Simulation summary

formula & symmetry & functional & result \\
\hline
Ba2InScSe5 & Cmc21 & r²SCAN+rVV10 & volume 29 Å³ per atom \\
O3TaTl & Pm-3m & r²SCAN & magnetic moment 0.0 μB per atom \\
AgCd2GaS2Se2 & Cm & HSE06 & calculated least direct gap 0.98 eV \\
Ga2Mg3O18Te4 & P321 & r²SCANh & calculated band gap 3.0 eV \\